1. V3GeSe8, atomically thin sheet, +4.8% biaxial strain in its plane: GGA-PBE mean distance to the nearest neighbour 2.539 Å, height between the outermost atoms 2.947 Å, shortest distance from Se to its first shell of neighbours 2.521 Å, longest distance from Se to its first shell of neighbours 2.644 Å